ordered Ga0.75Al0.25P (R3m) by PBE => cell volume per atom 21 Å³/atom
Sc2InAl3N6 (Cm), -3% biaxial strain in the (001) plane by PET-OMat-S (machine-learned potential) => cell volume per atom 10 Å³/atom